DFT results

r2SCAN+rVV10 gives Mg3MnSe4 (P-43m, No. 215) a lowest zone-centre optical mode frequency of 74 cm^-1. r2SCAN+U gives CuMg2V2O8 (P21/c, No. 14) a lowest zone-centre optical mode frequency of 116 cm^-1. r2SCAN+U predicts that Zn2Fe3GaO8 (R-3m) has a lowest zone-centre optical mode frequency of 123 cm^-1. r2SCAN+rVV10 predicts that HgZn3Te4 (I-42m, No. 121) has a lowest zone-centre optical mode frequency of 37 cm^-1 and a highest Γ-point phonon frequency including LO–TO splitting of 203 cm^-1. r2SCAN+rVV10 predicts that Cu2HgSiTe3S (Cm, No. 8) has a lowest zone-centre optical mode frequency of 29 cm^-1, a highest Γ-point phonon frequency including LO–TO splitting of 467 cm^-1 and a maximum principal static relative permittivity of 17.9. r2SCAN+rVV10 gives Ag2CdSiTe3Se (Cm, No. 8) a lowest zone-centre optical mode frequency of 25 cm^-1, a highest Γ-point phonon frequency including LO–TO splitting of 390 cm^-1 and an inverse effective dielectric constant (1/ε∞ − 1/ε_0) of 0.0261. r2SCAN+U gives MgMo2O4 (Fd-3m, No. 227) a lowest zone-centre optical mode frequency of 151 cm^-1. r2SCAN+U predicts that CrTiSbO6 (P42nm, No. 102) has a lowest zone-centre optical mode frequency of 114 cm^-1.